Calculations on a neutral vacant fluorine site (Va<sub>F</sub>) in matlockite-type BaFCl (space group P4/nmm) (24-atom supercell) with r²SCAN yield a total spin magnetic moment of the cell of 1 μ_B and a highest spin moment of any atom of 0.032 μ_B.
Calculations on CsPbBr2Cl (space group P4/mmm) with PET-OMAD-S (machine-learned potential) yield a bulk modulus B of 22 GPa.
Calculations on a sheet of ordered MoS<sub>1.5</sub>Se<sub>0.5</sub> with r²SCAN (remark: doubtful) yield a CBM depth below vacuum of 4.09 eV.
With r²SCAN+rVV10, we obtain for LiMgN(101) (space group P4<sub>2</sub>/mmc) (d<sub>slab</sub> = 11.5 Å) an IP of 3.36 eV.